## Au7Ca2Ga (space group P-4m2)
r2SCAN results
width of the hyperbolic region: 0.00 eV
interband ε2 averaged over 800–2500 nm: 44

## Au3Ga4La2Pt (space group P-4m2)
r2SCAN results
average Bader volume of La: 22.1 Å³
average Bader volume of Pt: 24.1 Å³
average Bader volume of Au: 25.2 Å³
average Bader volume of Ga: 15.3 Å³

## Hf4Bi2SbAs (space group P-3m1)
r2SCAN results
per-atom electron population of the occupied Sb(5s) states: 1.4
band center ε_5s − EF of occupied Sb states: -10.74 eV
per-atom electron population of the occupied Sb(5p) states: 3.7
band center ε_5p − EF of occupied Sb states: -4.06 eV
per-atom electron population of the occupied As(4s) states: 1.4
band center ε_4s − EF of occupied As states: -12.34 eV

## NaGdPo2 (space group R-3m)
r2SCAN+rVV10 results
electron effective mass mn* (density of states): 1.0 m0
Nc at 300 K: 2.5e+19 per cm³
energy of the next same-spin conduction band above the lowest conduction band: 0.20 eV
effective mass (holes): 0.54 m0
hole density-of-states effective mass: 0.99 m0
effective valence band density of states (300 K): 2.5e+19 per cm³

## FeIr (space group Cm)
r2SCAN results
average Bader volume of Fe: 10.0 Å³
average Bader volume of Ir: 16.6 Å³

## C2SSnTi4 (space group P-6m2)
r2SCAN results
resistivity × MFP, worst axis: 30.6 ×10⁻¹⁶ Ω m²

## Rb3DyTm2O6 (space group C2/m)
r2SCAN results
effective hole mass parallel to a: 1.9 m0
hole effective mass along the b axis: 2.0 m0
hole effective mass perpendicular to the ab plane: 3.4 m0

## Au2In9La3 (space group Immm)
r2SCAN results
ε″ (interband, 3 eV): 16
ε″ (interband, 5 eV): 6.1

## AlFe2Ni3 (space group Cmmm)
r2SCAN results
zz component of the Al electric-field-gradient tensor in its principal axis system: 0.20 ×10²¹ V/m²
quadrupole asymmetry parameter for aluminum: 0.45
magnitude of the Al quadrupole coupling constant: 0.694 MHz
max. NQR freq. (Al): 0.201 MHz

## AuCa8Sb5 (space group I-4)
r2SCAN+rVV10 shifted to the HSE06 gap results
refractive index extrapolated to infinite wavelength: 3.38
ion-clamped dielectric constant: 11.4
index of refraction at 589 nm: 3.67
zero-frequency electronic birefringence Δn(0): 0.111
refractive-index anisotropy at 589 nm: 0.557
optical absorption edge at 1 μm⁻¹ (direct transitions only): 1.35 eV

## BaIrO2 (space group Cmcm)
r2SCAN results
DOS at EF: 0.23 per eV per atom

## Bi2MgInO6 (space group R3)
r2SCAN results
ΔEf: -1.63 eV per atom

## GaInLaSn (space group Pmmm)
r2SCAN results
La 5d PDOS at EF (states/eV/La atom): 0.47
La 4f PDOS at EF (states/eV/La atom): 0.13
In 5s PDOS at EF (states/eV/In atom): 0.067
In 5p PDOS at EF (states/eV/In atom): 0.31
Ga 4s PDOS at EF (states/eV/Ga atom): 0.089
Ga 4p PDOS at EF (states/eV/Ga atom): 0.28

## CdCeRbSe3 (space group Cmcm)
r2SCAN+rVV10 results
ΔEf: -1.58 eV per atom

## Ca4GaSb (space group Pnma)
r2SCAN results
VB1–VB2 splitting: 0.00 eV

## Au2Cu6Zn3 (space group P-1)
r2SCAN results
Cu 3d PDOS at EF (states/eV/Cu atom): 0.11
Au 5d PDOS at EF (states/eV/Au atom): 0.081
Zn 3d PDOS at EF (states/eV/Zn atom): 0.008